Calculated properties

At the r2SCAN+U level, SrCaCr(PO4)2 in P-1, No. 2 shows a net magnetic moment μ of 0.00 Bohr magnetons per atom.
According to r2SCAN+rVV10, Cs2HgAlBr6 in Fm-3m, No. 225 has a net magnetic moment μ of 0.00 Bohr magnetons per atom.
At the DFT (r2SCAN) level, SrZn2BeO4 in I-42m, No. 121 shows a net magnetic moment μ of 0.00 Bohr magnetons per atom.
According to DFT (r2SCAN), Hf7B6CN2 in Cmmm, No. 65 has a net magnetic moment μ of 0.00 Bohr magnetons per atom.
According to optB86b-vdW, Li3In2 in R-3m, No. 166 has a net magnetic moment μ of 0.00 Bohr magnetons per atom.
At the r2SCAN+rVV10 level, Ta3O6N in Cm shows a net magnetic moment μ of 0.00 Bohr magnetons per atom.
At the r2SCAN+U level, Na3Co2SbO6 in C2/m (remark: the magnetic order is undecided) shows a net magnetic moment μ of 0.50 Bohr magnetons per atom.
According to r2SCANh, CsYO2 in P63/mmc, No. 194 has a net magnetic moment μ of 0.00 Bohr magnetons per atom.
At the rev-vdW-DF2 level, Y3C in R-3m, No. 166 shows a net magnetic moment μ of 0.00 Bohr magnetons per atom.
At the hybrid DFT (HSE06) level, beta-tellurium(VI) oxide shows a net magnetic moment μ of 0.00 Bohr magnetons per atom.
According to rev-vdW-DF2, Th2GeBr2 in R-3m, No. 166 has a net magnetic moment μ of 0.00 Bohr magnetons per atom.
According to HSE06+D3, Bi2O2(TeO3) in Aem2, No. 39 has a net magnetic moment μ of 0.00 Bohr magnetons per atom.
According to r2SCAN+D4, As in P63/mmc has a net magnetic moment μ of 0.00 Bohr magnetons per atom.
According to r2SCAN+rVV10, Sb2TeCl in R-3m, No. 166 has a net magnetic moment μ of 0.00 Bohr magnetons per atom.
According to r2SCAN+rVV10, Ga2Si2O7 in P21/c, No. 14 has a net magnetic moment μ of 0.00 Bohr magnetons per atom.
At the DFT (r2SCAN) level, Ti3SnO in Pm-3m, No. 221 shows a net magnetic moment μ of 0.67 Bohr magnetons per atom.